Computed values

- P63/mmc V2AlC(10-10) on I41/amd HfSiO4(100): r2SCAN+rVV10 with HSE06 band edges (remark: this method failed a lab check: a barrier's change between two metals on one substrate) n-type Schottky barrier height 2.03 eV, p-type Schottky barrier height 5.26 eV
- Al (111)/NbC (001) interface: r2SCAN+rVV10 (remark: this method failed its lab check) separation work 1.69 J/m^2, work of adhesion Wad (at most 2γ_metal) 1.69 J/m^2, equilibrium wetting angle θeq 50 deg
- tetragonal InGaSb2 (112) [zincblende (110)]/cubic AlSb (110) interface: HSE (remark: not checked against measurements) valence band offset Ev(film) − Ev(substrate) 0.55 eV, conduction band offset Ec(film) − Ec(substrate) -0.89 eV
- film of tetragonal BiOF (001) on cubic GeTe (100): r2SCAN+rVV10 ideal work of separation (W_sep) 0.38 J/m^2, shortest distance across the interface 2.77 Å, interface dipole potential step ΔV -0.02 eV
- crystalline MoC on amorphous Al2O3: r²SCAN (remark: a learned potential made the glass; this method failed its lab check) effective metal work function 4.139 eV
- R-3 La4Ti3O12(10-14) on Cmc21 SrBi2Ta2O9(100): r2SCAN+rVV10 with HSE06 band edges valence band offset Ev(film) − Ev(substrate) -0.03 eV, conduction band offset Ec(film) − Ec(substrate) 0.73 eV
- Ta5Si3 on Ge(001): r²SCAN interfacial energy 1.40 J/m^2
- crystalline TaWN2 on amorphous Al2O3 with 7 O/nm² between them: r2SCAN with HSE06 band edges (remark: a learned potential made the glass; doubtful) p-type Schottky barrier height 3.031 eV
- Fd-3m Ca2Ta2O7(110) on C2/m SrBi2O4(100): r2SCAN+rVV10 ideal work of separation (W_sep) 0.54 J/m^2, shortest distance across the interface 1.96 Å, interface dipole potential step ΔV 1.56 eV
- film of cubic NbRuSb (110) on tetragonal Ga2AsP (112) [zincblende (110)]: r2SCAN+rVV10 ideal work of separation (W_sep) 1.82 J/m^2, shortest distance across the interface 2.48 Å, interface dipole potential step ΔV -0.79 eV
- film of hcp Lu (0001) on pyrite-type RuTe2 (111): r2SCAN+rVV10 (remark: this method failed a lab check: work of separation) ideal work of separation (W_sep) 3.11 J/m^2
- PtTeSe/MoTeS van der Waals heterostructure: r2SCAN+rVV10 with HSE06 band edges conduction band offset Ec(top layer) − Ec(bottom layer) 0.177 eV
- film of cubic CeO2 (110) on monoclinic ZrSe3 (001): r2SCAN+rVV10 ideal work of separation (W_sep) 0.45 J/m^2, shortest distance across the interface 3.42 Å, interface dipole potential step ΔV 0.03 eV
- spinel MgSc2S4 (100)/tetragonal Cu2CdSnS4 (001) interface: r2SCAN+rVV10 with HSE06 band edges valence band offset Ev(film) − Ev(substrate) -1.71 eV, conduction band offset Ec(film) − Ec(substrate) -0.17 eV
- HfS2/PdSe2 van der Waals heterostructure: r2SCAN+rVV10 interface binding energy 14.10 meV/Å², vdW gap width 3.242 Å, potential step due to the interface dipole 0.088 eV
- film of cubic CdS (110) on cubic CdSe (110), lattice match 2: r2SCAN+rVV10 ideal work of adhesion 0.40 J/m^2, minimum film–substrate interatomic distance 2.56 Å, interfacial dipole shift -0.05 eV
- hexagonal Sc2O2S (0001)/orthorhombic Zn2SnO4 (101) [spinel (111)] interface: r2SCAN+rVV10 with HSE06 band edges valence band offset Ev(film) − Ev(substrate) 1.39 eV, conduction band offset Ec(film) − Ec(substrate) 1.82 eV
- rhombohedral Bi (0001) contact on orthorhombic SnS (100): r2SCAN+rVV10 with HSE06 band edges (remark: this method failed a lab check: a barrier's change between two metals on one substrate) n-type Schottky barrier height 0.56 eV, p-type Schottky barrier height 0.67 eV
- film of cubic Bi4Si3O12 (110) on cubic AlSb (110): r2SCAN+rVV10 ideal work of separation (W_sep) 0.65 J/m^2, shortest distance across the interface 1.73 Å, interface dipole potential step ΔV -0.20 eV
- film of B27-TiB (001) on orthorhombic PbZrO3 (001): r2SCAN+rVV10 shortest distance across the interface 1.51 Å, interface dipole potential step ΔV 1.28 eV
- trigonal ZrSe2 (0001)/rock-salt LiF (100) interface: r2SCAN+rVV10 with HSE06 band edges valence band offset Ev(film) − Ev(substrate) 3.48 eV, conduction band offset Ec(film) − Ec(substrate) -7.52 eV
- hexagonal AlB2 (10-11) contact on orthorhombic BaTiO3 (100): r2SCAN+rVV10 with HSE06 band edges (remark: this method failed a lab check: a barrier's change between two metals on one substrate) n-type Schottky barrier height 0.19 eV, p-type Schottky barrier height 3.32 eV
- crystalline Ag/Al2O3, with 2 O/nm² at the interface: r2SCAN with HSE06 band edges (remark: a learned potential made the glass; doubtful) p-type Schottky barrier height 3.135 eV
- film of hexagonal Cr2AlC (10-10) on cubic GaN (110): r2SCAN+rVV10 shortest distance across the interface 1.87 Å, interface dipole potential step ΔV 0.09 eV
- K on Si(001): r2SCAN with HSE06 band edges n-type Schottky barrier height 0.61 eV, p-type Schottky barrier height 0.51 eV; vs experiment: K on Si: Schottky barrier for electrons = 0.73 eV ((111) face, 80 K, n-type Si, polycrystalline metal, UHV cleaved, C-V)
- NbAl3/3C-SiC (110) Schottky contact: r2SCAN with HSE06 band edges (remark: this method failed its lab check) n-type Schottky barrier height 0.45 eV, p-type Schottky barrier height 1.77 eV
- amorphous Si0.7Zr0.3O1.45N0.36 on InP: dielectric-dependent PBE0 (remark: a learned potential made the glass; this method failed its lab check) theoretical gate dielectric bandgap 6.489 eV
- film of hexagonal Zn (0001) on orthorhombic Sn2S3 (001): r2SCAN+rVV10 (remark: this method failed a lab check: work of separation) ideal work of separation (W_sep) 0.40 J/m^2
- cubic SiC2N4 (110)/tetragonal AlGaAs2 (100) [zincblende (110)] interface: r2SCAN+rVV10 with HSE06 band edges valence band offset Ev(film) − Ev(substrate) -1.78 eV, conduction band offset Ec(film) − Ec(substrate) 2.03 eV
- Cr3Si/Si (110) Schottky contact, with segregated Al: r²SCAN interfacial energy 1.48 J/m^2
- film of triclinic HfZrO4 (001) [baddeleyite (001)] on ferroelectric orthorhombic ZrO2 (100): r2SCAN+rVV10 ideal work of separation (W_sep) 3.44 J/m^2, shortest distance across the interface 2.15 Å, interface dipole potential step ΔV 0.01 eV
- La0.5Bi0.5ScO3/BaTiO3 on Ca0.5Pb0.5Zr0.75Ti0.25O3(001): a dielectric-dependent hybrid+SOC valence band offset Ev(first layer) − Ev(second layer) 0.636 eV, theoretical Eg(first layer) 3.833 eV, theoretical Eg(second layer) 3.146 eV